Calculated properties

complex of one oxygen vacancy and 2 fluorine atoms near the a-Al₂O₃/a-SiO₂ interface, z = 1.7 Å into amorphous SiO₂, with z = 0 at interface 1 | HISS (remark: one site in one model; includes a wider rearrangement of the stack; the same calculation in HSE06 missed its lab check) | (+1/0) charge transition level above the VBM of amorphous Al₂O₃ 1.41 eV
As vacancy near the interface of Al₂O₃ on cation-terminated In₀.₅Ga₀.₅As(001), 2.0 Å deep in In₀.₅Ga₀.₅As, measured from interface 1 (upper cation-terminated (001) face of In₀.₅Ga₀.₅As against Al₂O₃), 2 Ga + 2 In neighbours | HSE06 (remark: one site in one model; one charge is only metastable; includes a wider rearrangement of the stack; this method missed its lab check) | (+2/+1) charge transition level above the VBM of amorphous Al₂O₃ 1.28 eV | (+2/+1) charge transition level below the CBM of amorphous Al₂O₃ 4.16 eV | ε(+1/0) − E_VBM, In₀.₅Ga₀.₅As 0.71 eV | energy from the +1/0 defect transition level up to the In₀.₅Ga₀.₅As CBM -0.19 eV | (+1/0) charge transition level above the VBM of amorphous Al₂O₃ 3.08 eV | (+1/0) charge transition level below the CBM of amorphous Al₂O₃ 2.36 eV